Simulation summary

Formula	Space group	Functional	avg. on-site spring constant k of Bi [N/m]	avg. on-site spring constant k of Cr [N/m]	avg. on-site spring constant k of Ti [N/m]	avg. on-site spring constant k of O [N/m]
tetragonal BiCrTiO6	P42nm	r2SCAN+U	437	328	265	204